Simulation summary

Q: What does DFT (r2SCAN) give for a defect pair of As incorporated on the Ge sublattice and a Ge-site vacancy (As_Ge–V_Ge) in rutile GeO2 (charge -3, atom: As with 6 O at 1.71 to 1.95 Å, part of the defect)?
A: The ground-state Bader charge of As is 2.78 e.

Q: What does r²SCAN on r²SCAN+rVV10 geometries give for an As atom (bonded to 3 Ru of the surface) of reacted AsH3 (split into As (on Ru) and 3 × H (on Ru)) on Ru(0001) surface with a 1/4 ML p(2×2) oxygen adlayer in hcp hollow sites (areal coverage of 0.99 per square nanometer) (remark: other products may be lower)?
A: The ground-state Bader charge of As is 0.17 e, the Q_Bader of As (final state, incl. core-hole charge) is -0.14 e and the Bader electrons gained by the adsorbate upon core-hole creation (overestimates the charge transfer) is 1.32.